Crystal & Symmetry & Theory & Remark & Result & measured \\
\hline
pyrophanite (TiMnO$_3$) & - & r2SCAN+rVV10 & - & highest magnetic moment on any atom 4.03 Bohr magnetons; net magnetization 0.00 T; E(lowest non-FM order) − E(FM) -48 meV per magnetic atom & ordered moment 4.6 μB (for Mn, neutron diffraction) \\
NiNa$_4$O$_4$ & P-42$_1$c & r2SCAN & - & magnetic moment 0.4 μB/atom & - \\
MnCsPO$_4$ & Pna2$_1$ & r2SCAN+rVV10 & - & max. AM spin splitting 0.08 eV; mean altermagnetic spin-splitting energy ⟨ΔE⟩ 0.010 eV; energy by which the lowest altermagnetic ordering is favored over its best non-AM competitor 0.1 meV per magnetic atom & - \\
MnCoLi$_2$O$_4$ & P2/m & r2SCAN+U & - & E$_{form}$ -1.9 eV per atom & - \\
PrRuSi2 & P21/m & r2SCAN & 4f moments left out & magnetic moment 0.0 μB/atom & - \\
NiYSi$_2$ & Cmcm & PBE & - & mean atomic volume 16 A^3/atom & - \\
BaNiTiSeS2 & Cmcm & r2SCAN & - & shear modulus 28 GPa; elastic modulus (E) 73 GPa & - \\
TaAcRa$_2$O$_6$ & R3 & r2SCANh & - & E$_{form}$ -3.2 eV per atom & - \\
TlLaCd2S4 & R-3m & r2SCAN+rVV10 & - & mean atomic volume 27 A^3/atom & - \\
CdF$_2$ & P6$_3$/mmc & HSE06 & - & magnetic moment 0.0 μB/atom & - \\
NaLi2N3 & P2/m & r2SCAN & - & mass density 2.28 g/cm3; cohesive energy per atom 3.37 eV per atom; DOS at E$_F$ 0.19 per eV per atom & - \\
Ni$_9$H & P-3m1 & r2SCAN & the magnetic order is undecided & magnetic moment 0.6 μB/atom & - \\